Simulation summary

We ran PBE0-D3(BJ) on gaseous ReO3(NH2) and found that its d(Re-O), centre to ligand is 1.691 angstrom, its d(Re-N), centre to ligand is 1.905 angstrom, its IAO charge on the central Re is 2.05 e and its atoms-in-molecules (AIM) charge of the central Re atom is 2.88 e.

When polar orthorhombic (Pca21) Hf0.5Zr0.5O2 with Ge on 6.25% of the cation sites ((001) film at -1% biaxial strain, one quasi-random Hf15Zr15Ge2O64 cell, uniform polarization reversal through the tetragonal structure) is calculated with r2SCAN+rVV10 (remark: not checked against measurements), the ferroelectric switching barrier is 39.1 meV per formula unit, the relative energy of the reversed state (initial state = 0, dopants not redistributed) is 10.2 meV per formula unit and the P$_{s}$ = ΔP/2 along the c axis is 48.8 μC/cm².

When one NO molecule in B- and P-doped silica glass with B:P:Si = 3:2:14 (simulated as Si$_{28}$B$_{6}$P$_{4}$O$_{75}$) is calculated with r2SCAN on r2SCAN+rVV10 geometries (remark: not checked against measurements; the glass is a bond-switching model; the search can miss sites where the gas takes an electron or reacts), the median E$_{a}$ for permeation (highest transition state on the easiest route through the glass vs. the free gas, n = 5 cells) is 0.74 eV and the activation energy for diffusion, from the most stable site to the top of the easiest path through the glass (median of 5 cells) is 0.84 eV.

When CH$_{3}$CH$_{2}$CH$_{2}$* dissociation to CH$_{3}$CHCH$_{2}$* + H* at the (110) surface of molybdenum is calculated with optB88-vdW//rev-vdW-DF2 (remark: the same calculation in rev-vdW-DF2 missed its lab check), the E$_{a}$ from the adsorbed reactant is 0.29 eV.